First-principles data

[r²SCAN] AlGaAs2(001) covered by PdSi: energy per unit interface area = 0.877 J m-2
[r²SCAN] GaSb(001) covered by Ca: energy per unit interface area = -3.18 J m-2
[r²SCAN] AlAs(110) covered by V: energy per unit interface area = 0.620 J m-2
[r²SCAN] Mg on InGaP2(110): energy per unit interface area = -1.01 J m-2
[r²SCAN] InAlAs2(110) covered by C49-TiSi2: energy per unit interface area = 0.550 J m-2
[r²SCAN] Ti5Si3 on CdS(0001): energy per unit interface area = -0.374 J m-2
[r²SCAN] AlSb(001) covered by La: energy per unit interface area = -2.53 J m-2
[r²SCAN] Pd on GaSb(110): energy per unit interface area = -2.21 J m-2
[r²SCAN] CoSi on ZnSe(001): energy per unit interface area = 2.09 J m-2
[r²SCAN] InP(110) covered by NiGa: energy per unit interface area = 0.923 J m-2
[r²SCAN] CdTe(110) covered by PdGe: energy per unit interface area = 0.673 J m-2
[r²SCAN] CdTe(001) covered by NbC: energy per unit interface area = 1.08 J m-2
[r²SCAN] ZrSi on CdSe(10-10): energy per unit interface area = 0.155 J m-2
[r²SCAN] Ag on Cd2SeTe(110): energy per unit interface area = 0.659 J m-2
[r²SCAN] ZrB2 on CdTe(110): energy per unit interface area = 1.77 J m-2
[r²SCAN] ScSi on Si(111), with segregated P: energy per unit interface area = 0.722 J m-2
[r²SCAN] AlSb(001) covered by TaSi2: energy per unit interface area = 1.80 J m-2
[r²SCAN] Rh2Si on InAs(110): energy per unit interface area = 0.983 J m-2
[r²SCAN] Tb on AlP(001): energy per unit interface area = -1.91 J m-2
[r²SCAN] Mo on CdZnTe2(001): energy per unit interface area = 1.37 J m-2
[r²SCAN] Sc on InAlAs2(001): energy per unit interface area = -2.24 J m-2
[r²SCAN] AlAs(001) covered by Zr5Si3: energy per unit interface area = 0.589 J m-2
[r²SCAN] SiGe(001) covered by WSi2: energy per unit interface area = 1.67 J m-2
[r²SCAN] Si(001) covered by SrGe: energy per unit interface area = 0.520 J m-2